DFT results

When Si3Ge (P-4m2) with a substitutional Bi concentration of 2.5×10²⁰/cm³ (2.08% of Ge lattice sites) (ordered alloy, periodic dopants in charge state q = 0, undoped lattice parameters from r2SCAN, w/o SOC) is calculated with r²SCAN (remark: not checked against measurements), the v_doped/v_undoped (band velocity at the Fermi surface, supercell folding corrected) is 1.02, the spectral weight of the band crossing E_F after unfolding is 88 %, the proportion of the band's wavefunction weight on Bi sites at E = E_F is 5.2 % and the site-projected band weight at the Fermi surface (replaced atom, before doping) is 0.9 %. We ran LAK on r2SCAN geometries on InAs (F-43m) with Te on 1.56% of the As sites (2.8×10²⁰ cm⁻³) (periodic array of neutral dopants, at the undoped r2SCAN+rVV10 lattice, no spin-orbit coupling) (remark: not checked against measurements) and found that its v_doped/v_undoped (band velocity at the Fermi surface, supercell folding corrected) is 1, its spectral weight of the band crossing E_F after unfolding is 99 %, its proportion of the band's wavefunction weight on Te sites at E = E_F is 0.9 % and its site-projected band weight at the Fermi surface (replaced atom, before doping) is 0.6 %. We ran r²SCAN on S-doped β-Ga2O3 (C2/m, 2.78% of O sites substituted, 1.6×10²¹ cm⁻³) (periodic array of neutral dopants, site beside 3 Ga (1 of them tetrahedral), at the undoped r2SCAN lattice, no spin-orbit coupling) (remark: not checked against measurements) and found that its doped-to-undoped conduction band velocity ratio at the filling level for one electron per dopant, corrected for supercell band folding is 1, its unfolded conduction-band spectral weight at the Fermi level expected for one electron per dopant is 96 %, its S character of the conduction band at the Fermi level corresponding to one electron per dopant is 1.7 % and its replaced-atom character of the undoped conduction band at the energy corresponding to a filling of one electron per dopant is 1.5 %. We ran HSE06 on r2SCAN geometries on Zn-doped InAs (F-43m, 5.6×10²⁰ cm⁻³, 3.12% of In sites substituted) (periodically arranged neutral impurities, cell dimensions from r2SCAN+rVV10 for the undoped crystal, no spin-orbit interaction) (remark: not checked against measurements) and found that its v_doped/v_undoped (band velocity at the Fermi surface, supercell folding corrected) is 1, its spectral weight of the band crossing E_F after unfolding is 99 %, its proportion of the band's wavefunction weight on Zn sites at E = E_F is 1.2 % and its site-projected band weight at the Fermi surface (replaced atom, before doping) is 0.8 %.